compound & space group & system & theory & result \\
\hline
Hf3TiO8 & Pm & P substituting for O (site 4 of 8), 1 in 32 & evGW@r2SCAN & calculated E_LUMO − E_HOMO 1.599 eV \\
NaCl-type stannous selenide & - & Y replacing Sn, 1 out of 16 & DFT (PBEsol) & calculated E_LUMO − E_HOMO 0.000 eV \\
MgScInS₄ & Imma, no. 74 & As replacing S (next to 1 In, 2 Mg and 1 Sc), 1 out of 16 & DFT (PBEsol) & calculated E_LUMO − E_HOMO 0.000 eV \\
Sr2LaTaO6 & P21/c & neutral Sr vacancy, 40-atom cell & HISS & calculated E_LUMO − E_HOMO 3.240 eV; net μ_spin per cell 0.000 μB; maximum site-projected spin moment 0.750 μB \\
In₇GaTe₃Se₅ & P3m1, no. 156 & neutral Te-on-In antisite defect (site 2 of 7), 48-atom supercell & rVV10 & calculated E_LUMO − E_HOMO 0.000 eV \\
In2Te3 & P1 & Sn substituting for In (4-fold site), 1 in 14 & HSE06+D3(BJ) & calculated E_LUMO − E_HOMO 0.000 eV \\
Sb4Se3 & R-3m & neutral Sb vacancy (3-fold site), 28-atom cell & rev-vdW-DF2 & calculated E_LUMO − E_HOMO 0.000 eV \\
Cd7ZnSe5Te3 & Pm & As substituting for Se (site 2 of 5), 1 in 10 & r2SCAN+rVV10 & calculated E_LUMO − E_HOMO 0.000 eV \\
In₂Ga₆N₇As & P3m1, no. 156 & - & DFT-LDA & calculated E_LUMO − E_HOMO 0.000 eV \\
NaAlP₂S₆ & Fdd2, no. 43 & Br replacing S (site 2 of 3), 1 out of 24 & r2SCAN-L & calculated E_LUMO − E_HOMO 0.685 eV \\
KAgZrF6 & P312 & neutral Ag interstitial, 27-atom cell & DFT-LDA & calculated E_LUMO − E_HOMO 0.000 eV \\
Ga₆PAs₄Sb & Cm, no. 8 & neutral P-on-As antisite defect (site 2 of 4), 36-atom supercell & DFT-LDA & calculated E_LUMO − E_HOMO 0.049 eV \\